Calculated properties

Compound  Symmetry  System  Theory  Remark  Result
breakup of the free negative ion MnF<sub>4</sub>⁻ into MnF<sub>3</sub>⁻ and F fragments  -  -  ωB97M-V//ωB97X-D3(BJ)  not checked against measurements  dissociation energy D_0 3.99 eV
gaseous Ge(SiH3)3⁻  -  singlet, anion of: tris(silyl)germanium  ωB97X-D3(BJ)  -  centre-to-ligand Ge–Si distance 2.383 Å; Si-Ge-Si bond angle 89 °
wurtzite GaN  P63mc  Cu on Ga's site, charge 0, spin 1, about Cs symmetry, nucleus: Ga with 4 N at 1.91 to 1.95 Å, 3.22 Å from the atom with the most spin, mean of 2 alike  r2SCAN on HSE06 geometries  -  ⁶⁹Ga nuclear quadrupole coupling eQV_zz/h -6.52 MHz; Voronoi spin population of the atom -0.002 electrons
InGaZnO<sub>4</sub> in the amorphous phase  -  Ga atom (bonded to 4 O; 2.87 Å from the defect) at interstitial H (charge -1; as H on metal; nearest metals In at 1.7 Å, Ga at 1.9 Å, Ga at 2.9 Å, In at 3.4 Å and In at 3.5 Å)  DFT (r2SCAN)  such values missed their lab check; a learned potential made the glass; usually not the lowest form at this charge  ⁷¹Ga quadrupole coupling C_Q (eQV_zz/h) 18.9 MHz; quadrupole asymmetry parameter η 0.22
decomposition of surface-bound CH<sub>2</sub>CO to surface-bound CH<sub>2</sub>C and oxygen adatom on Mo(110)  -  -  r2SCAN+rVV10//rev-vdW-DF2  the same calculation in rev-vdW-DF2 missed its lab check  activation energy (E<sub>a</sub>) relative to the adsorbed reactant state 0.45 eV; apparent activation barrier, referenced to the gas-phase reactant -2.62 eV
surface-bound WOI<sub>4</sub> on silicon-terminated tetragonal WSi<sub>2</sub>(112)  -  -  r2SCAN+rVV10//rev-vdW-DF2  the same calculation in rev-vdW-DF2 missed its lab check; the surface itself rearranges; some starts fell apart, so it may be short-lived  adsorption energy (negative values indicate binding) -4.11 eV; formation energy taking W(s), HI(g), H<sub>2</sub>O(g) and H<sub>2</sub>(g) as the reference states -5.14 eV
the C54 TiSi2(001) / about 5 Å of melt-quenched TaN / C54 TiSi2(001) junction  -  the lowest in energy of 3 small samples, listed from the bottom up, close-packed rows parallel, with a the shortest axis and c the longest  DFT (r2SCAN)  a learned potential made the glass; the film is partly ordered; the film has reacted with the leads  net charge per unit area of the bottom TiSi<sub>2</sub> from Bader analysis -0.8 e/nm²; Q<sub>Bader</sub>/A of the TaN -0.9 e/nm²; net Bader charge per area σ<sub>Bader</sub> of the upper TiSi<sub>2</sub> 1.7 e/nm²
the aqueous equilibrium [Cr(H2O)6]³⁺ + C5H7O2⁻ ⇌ [Cr(C5H7O2)(H2O)4]²⁺ + 2 H2O  -  ligand, in any protonation state: acetylacetonate  LC-ωPBE-D3(BJ)/SMD//B3LYP-D4 with no outer waters  the same calculation in ωB97M-V/SMD missed its lab check; the method's mean absolute error on like measurements is 8.8 log units  log10 of the association constant at 25 °C 28.1